Computed values

[HSE06] CdSn7O8 (Pmm2), sheet, 1 layer (remark: doubtful: it includes the strain energy of another functional's geometry): formation energy from the elements = -1.11 eV per atom
[PET-MAD-S 1.6 (machine-learned potential)] In3Sc6CdMg2 (C2/m, no. 12): formation energy from the elements = -0.38 eV per atom
[r2SCAN] Ti4Ru2Fe4Ir2ZnGa3 (Fmm2) (remark: doubtful: it includes the strain energy of another functional's geometry): formation energy from the elements = -0.46 eV per atom
[HSE06] RuTl2Cl2Br4 (C2/m, no. 12) (remark: doubtful: it includes the strain energy of another functional's geometry): formation energy from the elements = -0.80 eV per atom
[HSE06] Al6PAs3Sb2 (Pm, no. 6) (remark: doubtful: it includes the strain energy of another functional's geometry): formation energy from the elements = -0.49 eV per atom
[N12] Ga8Te5SeS2 (Pm, no. 6) (remark: doubtful: it includes the strain energy of another functional's geometry): formation energy from the elements = -0.40 eV per atom
[PET-MAD-S 1.6 (machine-learned potential)] TaMo2Se6 (Cm), sheet, 1 layer (remark: doubtful: it includes the strain energy of another functional's geometry): formation energy from the elements = -0.80 eV per atom
[GAM] SnAg (I4/m, no. 87) (remark: doubtful: it includes the strain energy of another functional's geometry): formation energy from the elements = 0.17 eV per atom
[LDA] ZnRh2Nb (I4/mmm, no. 139) (remark: doubtful: it includes the strain energy of another functional's geometry): formation energy from the elements = -0.52 eV per atom
[MACE-MPA-0 (machine-learned potential)] IrTaGe (P-43m, no. 215): formation energy from the elements = -0.35 eV per atom
[PET-OMat-S (machine-learned potential)] Al3TeSe3 (Pm, no. 6) (remark: doubtful: it includes the strain energy of another functional's geometry): formation energy from the elements = -0.60 eV per atom
[rSCAN] Nb3Se (Pm-3n, no. 223) (remark: doubtful: it includes the strain energy of another functional's geometry): formation energy from the elements = -0.25 eV per atom
[PBEsol] Sn8AuAg (P2/c, no. 13): formation energy from the elements = -0.07 eV per atom
[PBEsol] Sn7C (P-43m, no. 215): formation energy from the elements = 0.39 eV per atom
[HSE06] MgHgGePbP4 (I-4, no. 82): formation energy from the elements = -0.09 eV per atom
[PET-OMAD-S (machine-learned potential)] GaInZn8Y2 (Immm, no. 71): formation energy from the elements = -0.31 eV per atom
[vdW-DF3-opt2] PbLi2GeCl6 (R3, no. 146): formation energy from the elements = -1.49 eV per atom
[WC] GaInAgLa (F-43m, no. 216) (remark: doubtful: it includes the strain energy of another functional's geometry): formation energy from the elements = -0.40 eV per atom
[vdW-DF-cx] Zn3Ti3N (Fd-3m, no. 227) (remark: doubtful: it includes the strain energy of another functional's geometry): formation energy from the elements = -0.88 eV per atom
[LDA] CrMoP4 (Cm, no. 8) (remark: doubtful: it includes the strain energy of another functional's geometry): formation energy from the elements = -0.55 eV per atom
[MACE-MPA-0 (machine-learned potential)] AgLiTl2Br2Cl2 (Pmm2, no. 25): formation energy from the elements = -1.08 eV per atom
[PBEsol] CrZnLa2O6 (R-3, no. 148): formation energy from the elements = -2.67 eV per atom
[r2SCAN] Cd5STeSe3 (Pm, no. 6): formation energy from the elements = -0.70 eV per atom
[GAM] ScAsO4 (Cmcm, no. 63): formation energy from the elements = -2.03 eV per atom
[PET-OMat-S (machine-learned potential)] Al4Cu3Ag2Ti (Cm, no. 8): formation energy from the elements = -0.07 eV per atom
[HSE06] LaFeSi2 (Cmcm) (remark: doubtful: it includes the strain energy of another functional's geometry): formation energy from the elements = -0.37 eV per atom
[PET-MAD-S 1.6 (machine-learned potential)] MgSc3Ru2 (P4/mmm): formation energy from the elements = -0.51 eV per atom
[PBEsol] SrLaIr2Ga2 (P-3m1): formation energy from the elements = -0.58 eV per atom
[PBEsol] YPt4Ge (Pmma): formation energy from the elements = -0.76 eV per atom
[HSE06] Pt3Ni5Si4 (I-42m, no. 121): formation energy from the elements = -0.59 eV per atom
[vdW-DF-cx] Cd2Ag4Ge2SeSTe6 (Pm, no. 6) (remark: doubtful: it includes the strain energy of another functional's geometry): formation energy from the elements = -0.08 eV per atom
[HSE06] SnCuAg2S4 (I-4, no. 82): formation energy from the elements = -0.26 eV per atom